Simulation summary

compound & space group & system & functional & remark & result \\
\hline
Fe$_5$(PO$_4$)$_4$ & #2 & temperature: 300 & Boltzmann equation in r²SCAN+U & without scattering by spins & average κ$_{lat}$ (r2SCAN+U, 300 K) 3.53 W/mK; lattice thermal conductivity along the least conductive direction at 300 K (BTE, r2SCAN+U) 2.29 W/mK; κ$_{lat}$ anisotropy ratio (max/min) at 300 K from BTE calculations using r2SCAN with a Hubbard U correction 2.12 \\
Ni$_2$Mn$_3$O$_8$ & #166 & temperature: 300 & Boltzmann equation in r²SCAN+U & without scattering by spins & average κ$_{lat}$ (r2SCAN+U, 300 K) 18.73 W/mK; lattice thermal conductivity along the least conductive direction at 300 K (BTE, r2SCAN+U) 9.06 W/mK; κ$_{lat}$ anisotropy ratio (max/min) at 300 K from BTE calculations using r2SCAN with a Hubbard U correction 2.60 \\
Li3Cr2VO6 & C2/m & temperature: 300 & Boltzmann equation in r²SCAN+U & without scattering by spins & average κ$_{lat}$ (r2SCAN+U, 300 K) 9.30 W/mK; lattice thermal conductivity along the least conductive direction at 300 K (BTE, r2SCAN+U) 5.73 W/mK; κ$_{lat}$ anisotropy ratio (max/min) at 300 K from BTE calculations using r2SCAN with a Hubbard U correction 1.99 \\
nickel tantalate & #136 & - & Boltzmann equation in r²SCAN+U & without scattering by spins & average κ$_{lat}$ (r2SCAN+U, 300 K) 6.36 W/mK \\
Mn$_2$Ge$_3$O$_8$ & #212 & temperature: 300 & Boltzmann equation in r²SCAN+U & without scattering by spins & average κ$_{lat}$ (r2SCAN+U, 300 K) 7.34 W/mK; lattice thermal conductivity along the least conductive direction at 300 K (BTE, r2SCAN+U) 7.34 W/mK; κ$_{lat}$ anisotropy ratio (max/min) at 300 K from BTE calculations using r2SCAN with a Hubbard U correction 1.00 \\
Cu$_8$Fe$_2$O$_5$(PO$_4$)$_4$ & #5 & temperature: 300 & Boltzmann equation in r²SCAN+U & without scattering by spins & average κ$_{lat}$ (r2SCAN+U, 300 K) 1.55 W/mK \\
Cu$_2$NiTeO$_6$ & #73 & temperature: 300 & Boltzmann equation in r²SCAN+U & without scattering by spins & average κ$_{lat}$ (r2SCAN+U, 300 K) 1.66 W/mK; lattice thermal conductivity along the least conductive direction at 300 K (BTE, r2SCAN+U) 1.63 W/mK; κ$_{lat}$ anisotropy ratio (max/min) at 300 K from BTE calculations using r2SCAN with a Hubbard U correction 1.04 \\
Mn$_3$(SeO$_3$)$_4$ & #14 & temperature: 300 & Boltzmann equation in r²SCAN+U & without scattering by spins & average κ$_{lat}$ (r2SCAN+U, 300 K) 2.05 W/mK; lattice thermal conductivity along the least conductive direction at 300 K (BTE, r2SCAN+U) 1.59 W/mK; κ$_{lat}$ anisotropy ratio (max/min) at 300 K from BTE calculations using r2SCAN with a Hubbard U correction 1.62 \\